First-principles data

wurtzite AlN (P6_3mc), Zr on the Al site, charge -1, spin 1, about C3v symmetry by HSE06 -> net spin on all the Al atoms 0.44 electrons, net spin on all the N atoms 0.47 electrons, net spin on all the Zr atoms 1.08 electrons
N(CH3)2* release from Mo((CH3)3CN)2(N(CH3)2)2* to form Mo((CH3)3CN)2(N(CH3)2)* on Mo(321) bearing a coadsorbed Al layer of 5.4 atoms per nm², 1.67 nm² cell by RPBE//rev-vdW-DF2 (remark: the reactant is unbound in this method, so this means little; the top lies below the separated reactants or products) -> activation barrier from the adsorbed reactant -0.02 eV
monoclinic HfO2, Re on the Hf site, charge +3 by r2SCAN -> Bader charge of Hf (mean over 5 atoms 3.5 Å from the defect's centre) 2.66 e, Bader charge of O (one atom 3.6 Å from the defect's centre) -1.28 e, Bader charge of Hf (one atom 3.6 Å from the defect's centre) 2.66 e, Bader charge of Hf (one atom 4.0 Å from the defect's centre) 2.67 e, Bader charge of O (one atom 4.4 Å from the defect's centre) -1.34 e
3C-SiC (F-43m), Mg on Si's site, 3C polytype, charge +1, spin 3/2, about Td symmetry, nucleus: Si with 4 C at 1.88 Å, 4.61 Å from the atom with the most spin, mean of 12 alike by HSE06 (remark: the isotropic part lacks core polarization) -> isotropic ²⁹Si hyperfine coupling a 0.04 MHz, axial ²⁹Si hyperfine coupling b (A∥ = a + 2b) -0.42 MHz
interfacial O vacancy in the SiO2/Si(001) model 3, 2.0 Å into the amorphous SiO2 from interface 1, total charge +1, reaction: among the atoms of Si-H-Si, a step that breaks Si-H and forms Si-Si and O-H by HISS (remark: one path at one site in one model; a more direct path may be much lower; the products have a lower arrangement; not checked against measurements) -> reverse barrier 1.91 eV
non-crystalline In-Zn oxide of metal composition In:Zn = 1:1, O atom (bonded to 1 In and 3 Zn; 3.35 Å from the defect) at an O vacancy (charge 0; the missing O was bonded to 1 In and 2 Zn; nearest metals Zn at 1.7 Å, In at 1.8 Å, Zn at 2.3 Å, Zn at 3.4 Å and Zn at 3.5 Å) by r2SCAN (remark: not checked against measurements; a learned potential made the glass; the structure isn't a minimum in HSE06; with the core hole its sign may differ) -> initial-state O 1s binding-energy shift (relative to its element's mean in the defect-free film) -0.09 eV, initial-state O 1s binding-energy shift (relative to the same atom without the defect) -0.09 eV
a-InGaZnO (In:Ga:Zn = 5:1:6), O atom (bonded to 1 In and 3 Zn at 1.98 to 2.11 Å), defect-free, quenched sample 6 by r2SCAN (remark: such values missed their lab check; a learned potential made the glass) -> quadrupole coupling C_Q of ¹⁷O -3.13 MHz, field-gradient asymmetry η 0.50
amorphous TiSi2O6, one triplet O2 molecule, at one cell's bottleneck, in a ring of 3 Ti, 4 Si and 7 O atoms, centred 1.98 Å from the nearest atom of the undisturbed glass, closest contact O to O 2.39 Å by r2SCAN on r2SCAN+rVV10 geometries (remark: not checked against measurements; a learned potential made the glass; the search can miss sites where the gas takes an electron or reacts) -> barrier to permeation (highest point of the easiest path through the glass, relative to the free gas) 0.76 eV, barrier to diffusion (highest point of the easiest path through the glass, relative to the lowest site) 0.89 eV
non-crystalline Ga-Zn oxide of metal composition Ga:Zn = 2:1, O atom (bonded to 2 Ga and 1 Zn; 2.66 Å from the defect) at an O vacancy with one H 3.6 Å away (charge -1; as H on metal; the missing O was bonded to 2 Ga and 1 Zn; the metals nearest to the vacant site are Ga at 1.5 Å, Ga at 1.6 Å, Zn at 2.1 Å, Ga at 3.2 Å and Ga at 3.2 Å) by HSE06 on r2SCAN geometries (remark: such values missed their lab check; a learned potential made the glass; metals trap two of the electrons; includes a lasting rearrangement of the glass) -> quadrupole coupling C_Q of ¹⁷O 4.89 MHz
splitting of surface-bound CH3CH2OH into surface-bound CH3CH2O and one hydrogen adatom on ruthenium (0001) precovered with methylcyclopentadienyl at an areal density of 1.9 nm⁻², 1.59 nm² cell by optB88-vdW//rev-vdW-DF2 (remark: the same calculation in rev-vdW-DF2 missed its lab check on clean surfaces' barriers) -> activation barrier from the adsorbed reactant 0.57 eV, reverse activation barrier from the separately adsorbed products 1.31 eV
the aqueous conversion of [Ce(C2H3O2)3(H2O)4] (distorted tricapped trigonal prismatic, doublet, ligand bound by 5 carboxyl O) to [Ce(C2H3O2)3(H2O)5] (capped square antiprismatic, doublet, ligand bound by 4 carboxyl O), balanced by liquid water; ligand, in any protonation state: acetate by r2SCAN-D4/SMD//B3LYP-D4 with no outer waters (remark: not checked against measurements; Ce's f orbital was held fixed, which can move it by several kJ/mol) -> standard Gibbs energy change at 25 °C 7.5 kJ/mol
a-InGaZnO (In:Ga:Zn = 2:1:3), O atom (bonded to 1 In, 1 Ga and 2 Zn at 1.98 to 2.28 Å), defect-free, quenched sample 6 by HSE06 on r2SCAN geometries (remark: such values missed their lab check; a learned potential made the glass) -> quadrupole coupling C_Q of ¹⁷O 2.26 MHz